Simulation summary

LiInBr2I2 in P2/m, sheet, 2 layers; DFT-LDA; ionization potential 6.63 eV
S3SeW2 in Pm, nanosheet, 1 ML; PBE+D3(BJ); cleaving energy 0.56 J/m^2
hexagonal NiTe (11-20), d_slab = 9.9 Å; GGA-PBEsol; DOS near EF (about ±0.4 eV) 0.715 states/eV per atom
LaNi2Si2 (100) in I4/mmm, d_slab = 6.1 Å; GGA-PBE; WF 3.69 eV